Computed values

Compound	Space group	Functional	Formation enthalpy [eV/atom]
BeZnTe$_2$	Pmc2$_1$	PET-MAD-S 1.6+D3(BJ) (machine-learned potential)	-0.5